DFT results

r2SCAN+D3(BJ) run on tetragonal C8H32N4O16P4 (I-4, No. 82) finished: lowest optical phonon at the zone centre (negative if imaginary) = 47.45 cm⁻¹
PET-MAD-S 1.6 (machine-learned potential) run on trigonal CGe4Si7 (P3m1, No. 156) finished: lowest optical phonon at the zone centre (negative if imaginary) = 56.99 cm⁻¹
MACE-MPA-0 (machine-learned potential) run on orthorhombic CoPdSi2 (Pmc2_1, No. 26) finished: lowest optical phonon at the zone centre (negative if imaginary) = 95.95 cm⁻¹
MACE-MPA-0 (machine-learned potential) run on monoclinic AlGa2PTe3 (Cm, No. 8) finished: lowest optical phonon at the zone centre (negative if imaginary) = 37.17 cm⁻¹